r²SCAN+rVV10 run on PdSb2F12 (space group P-1) finished: conduction-band density-of-states effective mass = 12 m₀, conduction-band effective DOS at 300 K = 1e+21 cm⁻³, energy of the next conduction band above the lowest one = 2.42 eV, hole effective mass = 21 m₀, hole DOS mass m_dh = 21 m₀, VB effective density of states at 300 K = 2.3e+21 cm⁻³
r²SCAN+U+rVV10 run on K2MgMnBr6 (space group P2_1/c) finished: d_NN(Mg–Br) = 2.67 Å, d_NN(Mn–Br) = 2.69 Å, d_NN(K–Br) = 3.24 Å